DFT results

| formula | symmetry | case | method | remark | calculated band gap [eV] |
|---|---|---|---|---|---|
| ordered BiSb3Se0.5S0.5Te5 | Pm, No. 6 | - | r2SCAN+D3(BJ) | doubtful: the gap is so narrow that the bands may be crossed or inverted | 0.14 |
| ordered CoGe0.5Si0.5 | C2/m, No. 12 | (1 0 0) slab, 17.3 Å thick film | DFT (r2SCAN) | - | 0.00 |